{"compound": "C5H5AgO4", "space_group": "P21", "method": "HSE06", "calculated minimum direct band gap [eV]": 4.99, "bandgap calculated with spin–orbit coupling (SOC) [eV]": 4.79}
{"compound": "C8H12Br4", "space_group": "P21/c", "method": "r2SCAN+rVV10", "modulus of rigidity [GPa]": 5.9, "Young's modulus E [GPa]": 15.2, "Poisson's ratio ν": 0.30, "D_calc [g/cm³]": 2.52, "bulk modulus of elasticity [GPa]": 12.2, "universal anisotropy index (5G_V/G_R + K_V/K_R − 6)": 3.7}
{"compound": "MgHfPd2Ga2", "space_group": "P-3m1", "method": "r2SCAN", "plasma frequency ω_p [eV]": 5.62, "v_F,rms [×10⁵ m/s]": 6.58, "bulk resistivity × electron mean free path [×10⁻¹⁶ Ω m²]": 10.9, "smallest principal plasma frequency [eV]": 5.39, "ω_p,max [eV]": 6.04, "ρ × λ (best axis) [×10⁻¹⁶ Ω m²]": 9.42}
{"compound": "weberite-type Na2Te2O7", "method": "r2SCAN", "C11 [GPa]": 270, "C12 [GPa]": 75.5, "C13 [GPa]": 43.2, "C22 [GPa]": 211, "C23 [GPa]": 68.2, "C33 [GPa]": 174}